## Cl on O's site in amorphous InGaZnO4 of low density (5.24 g/cm³), at an O site originally bonded to Ga at 1.86 Å, Ga at 1.90 Å, Zn at 2.03 Å, Zn at 2.27 Å
r2SCAN results
remark: a learned potential made the glass; not checked against measurements; one site in one model; the ion has left its site, so it's more like an interstitial near a neutral vacancy; a lower form of another sort isn't counted
(+/−) thermodynamic transition level below the conduction band edge: -0.34 eV

## one N atom replacing one O atom in amorphous In-Ga-Zn oxide (In:Ga:Zn atomic ratio 1:1:4), averaged over sites
HSE06 (relaxed in HSE06) results
remark: a learned potential made the glass; not checked against measurements, and a related check on crystals missed
(+/0) thermodynamic transition level below the conduction band edge: 0.93 eV
(0/−) thermodynamic transition level below the conduction band edge: 0.72 eV
(+/−) thermodynamic transition level above the valence band edge: 1.59 eV
(+/0) thermodynamic transition level above the valence band edge: 1.48 eV
(0/−) thermodynamic transition level above the valence band edge: 1.69 eV

## oxygen vacancy in amorphous Ga–Zn–O (Ga:Zn = 1:5), 150-atom cell, configuration 7
HSE06 (relaxed in HSE06) results
remark: a learned potential made the glass; not checked against measurements; the RPA puts such levels lower in energy; corrected for the glass's own relaxation
energy separation E_C − E_T for the +2/0 transition between the lowest-energy sites of the two charge states: -0.09 eV

## O interstitial defect in amorphous In2O3, averaged over sites
HSE06 results
remark: a learned potential made the glass; not checked against measurements, and a related check on crystals missed; the RPA puts such levels lower in energy
(0/2−) thermodynamic transition level below the conduction band edge: 0.47 eV

## interstitial O in amorphous In-Zn oxide (In:Zn = 1:2), at a site where it rests at charge 0 as a peroxide ion, with O bonded to Zn at 1.99 Å, In at 2.13 Å, Zn at 2.45 Å, and O bonded to Zn at 2.08 Å, In at 2.30 Å, In at 2.31 Å
DD-PBE0 results
remark: a learned potential made the glass; not checked against measurements, and a related check on crystals missed; one site in one model; includes a lasting rearrangement of the glass
(0/2−) thermodynamic transition level below the conduction band edge: 1.08 eV
(0/2−) thermodynamic transition level above the valence band edge: 1.62 eV

## H interstitial in an amorphous In-Ga mixed oxide (In:Ga = 1:1 by moles of metal), mean over samples
DD-PBE0 results
remark: a learned potential made the glass; not checked against measurements
E_CBM − ε(+1/-1) for the lowest-energy site at each q (hydride only at q = -1): -0.63 eV

## +2 charged peroxide defect (self-trapped holes) in amorphous indium gallium zinc oxide (In:Ga:Zn = 2:3:1), residing within a few Å of an O atom with states at the top of the valence band, original first shell: Ga at 1.90 Å, Zn at 1.96 Å, In at 2.09 Å
HISS results
remark: a learned potential made the glass; not checked against measurements, and a related check on crystals missed; one site in one model
(2+/0) thermodynamic transition level below the conduction band edge: 2.32 eV
(2+/0) thermodynamic transition level above the valence band edge: 1.43 eV

## substitutional F on the O site in amorphous In-Zn-O (In:Zn = 1:5), averaged over sites
DD-PBE0 results
remark: a learned potential made the glass; not checked against measurements; some of its traps are shallow in r2SCAN, and may ionise in a larger cell
(+/−) thermodynamic transition level below the conduction band edge: -0.62 eV

## +2 charged peroxide defect (self-trapped holes) in amorphous indium gallium zinc oxide (In:Ga:Zn = 1:1:2), on atoms within a few Å of an O site at the top of the valence band, originally bonded to Zn at 1.95 Å, Zn at 2.02 Å, In at 2.12 Å, In at 2.35 Å
DD-PBE0 results
remark: a learned potential made the glass; not checked against measurements, and a related check on crystals missed; one site in one model
(2+/0) thermodynamic transition level below the conduction band edge: 2.40 eV
(2+/0) thermodynamic transition level above the valence band edge: 1.18 eV

## one N atom replacing one O atom in amorphous In-Ga-Zn oxide (In:Ga:Zn atomic ratio 2:1:3), 3-fold O site, pre-defect distances 1.88/1.92 Å to Zn and 2.04 Å to In
DD-PBE0 results
remark: a learned potential made the glass; not checked against measurements, and a related check on crystals missed; one site in one model; includes a lasting rearrangement of the glass
(+/−) thermodynamic transition level below the conduction band edge: 0.33 eV
(+/−) thermodynamic transition level above the valence band edge: 2.72 eV

## one N atom replacing one O atom in amorphous In-Ga-Zn oxide (In:Ga:Zn atomic ratio 5:1:3), on the oxygen site formerly bound to gallium at 1.92 Å, zinc at 2.14 Å and indium at 2.26 and 2.28 Å
DD-PBE0 results
remark: a learned potential made the glass; not checked against measurements, and a related check on crystals missed; one site in one model
(+/−) thermodynamic transition level below the conduction band edge: 0.94 eV
(+/−) thermodynamic transition level above the valence band edge: 1.91 eV

## one Cl atom replacing one O atom in amorphous In-Ga-Zn oxide (In:Ga:Zn atomic ratio 1:3:2), O site, original bond lengths Ga–O 1.85 Å, In–O 2.06 and 2.12 Å, Zn–O 2.47 Å
HSE06 (relaxed in HSE06) results
remark: a learned potential made the glass; not checked against measurements; one site in one model; includes a lasting rearrangement of the glass
(+/−) thermodynamic transition level below the conduction band edge: 0.13 eV